Calculated properties

* Dy₂CdTe₄ (Fd3̄m, cubic): r2SCAN+rVV10 nearest-neighbour bond length d(Cd–Te) 2.82 Å, nearest-neighbour bond length d(Dy–Te) 3.06 Å